Computed values

RhSi (space group Pnma), Cl on Si's site / r²SCAN + defect scattering theory (remark: not checked against measurements; only the initial slope, as a whole at.% may add far less) / Tr(Δρ_0)/(3c) (c → 0) 248 μΩ cm per at.% / dρ_0,a/dc (c → 0) 530 μΩ cm per at.% / b-axis residual resistivity per atomic percent in the dilute limit 57.2 μΩ cm per at.% / residual resistivity increase per at.% of defects along [001], dilute limit 158 μΩ cm per at.%